Calculations on Mn2Ba3S6 [I4/mmm] with DFT (PBEsol) yield a lowest ω_opt(Γ) (< 0 if imaginary) of 44.09 cm^-1.
With HSE06 hybrid DFT, we obtain for Al2ZnZr [P4/mmm] a lowest ω_opt(Γ) (< 0 if imaginary) of 141.6 cm^-1.
Calculations on Li2KF3 [Immm] ((010) plane strained biaxially by -0.8%) with PET-MAD-S 1.6 (machine-learned potential) yield a lowest ω_opt(Γ) (< 0 if imaginary) of 138.3 cm^-1.
With r2SCAN meta-GGA, we obtain for Zn3MgGe4As8 [P1] a lowest ω_opt(Γ) (< 0 if imaginary) of 56.03 cm^-1.
With HSE06+D3(BJ), we obtain for TeOF2 [Pca21] a lowest ω_opt(Γ) (< 0 if imaginary) of 28.79 cm^-1.
Calculations on AgW2Ta2 [I4/mmm] (fixed Ta2W2Ru cell) with DFT (PBEsol) yield a lowest ω_opt(Γ) (< 0 if imaginary) of 107.8 cm^-1.
Calculations on Nb3WB4 [Cm] with DFT (PBEsol) yield a lowest ω_opt(Γ) (< 0 if imaginary) of 181.0 cm^-1.
With PET-OMat-S (machine-learned potential), we obtain for Ba2Zn2SiPb [P-6m2] (strained +1.5% in shear between [1-100] and [11-20]) a lowest ω_opt(Γ) (< 0 if imaginary) of 15.29 cm^-1.